First-principles data

With PBE+D3(BJ), we obtain for ordered MoSe0.5Te1.5 (P3m1) (uniaxially strained by +2% along [11-20], zero transverse strain) a mean distance to the nearest neighbour of 2.656 Å, a shortest distance from Te to its first shell of neighbours of 2.704 Å and a longest distance from Te to its first shell of neighbours of 2.728 Å.
Calculations on CsCu3HfSe4 (P-43m) (lattice parameters set to RbCu3HfSe4 values) with DFT (PBEsol) yield a mean distance to the nearest neighbour of 2.538 Å and a mean distance from the Cs site to its 4 nearest neighbours of 2.963 Å.